Simulation summary

| compound | symmetry | system | method | remark | net spin magnetization integrated over the cell [Bohr magnetons] | maximum atom-resolved spin moment [Bohr magnetons] |
|---|---|---|---|---|---|---|
| ordered Hf0.25Zr0.5Ti0.25O2 | C2/m, No. 12 | N_O (next to 1 Hf and 2 Zr), 1 out of 24 | PBEsol | doubtful: the cell isn't fully relaxed | 1 | 0.576 |
| sillimanite (Al2SiO5) | Pnma, No. 62 | Li_Al (4-fold site), 1 out of 8 | r2SCAN | - | 2 | 0.747 |
| GaScMgS4 | Imma, No. 74 | P_S (next to 1 Ga, 1 Mg and 2 Sc), 1 out of 16 | r2SCAN+rVV10 | - | 1 | 0.415 |
| Sb4Te3 | R-3m, No. 166 | Ta_Sb (6-fold site), 1 out of 16 | TM | - | 1.996 | 0.974 |
| thortveitite-type In2Si2O7 | - | Hg_In, 1 out of 6 | GAM | - | 0.999 | 0.141 |
| AlAgO2 | P6_3/mmc, No. 194 | Mo_Ag, 1 out of 8 | PBEsol | doubtful: the moment doesn't fit the electron count, so bands are partly filled on this k-mesh | 4.04 | 2.062 |
| stannite Cu2ZnSnSe4 | - | Re incorporated on the Sn sublattice, substituted fraction x = 1/5 | r2SCAN | doubtful: the moment doesn't fit the electron count, so bands are partly filled on this k-mesh | 1.101 | 0.617 |
| CuCrO2 | C2/m | neutral Cu-on-Cr antisite, 32-atom cell | r2SCAN | - | 1 | 2.799 |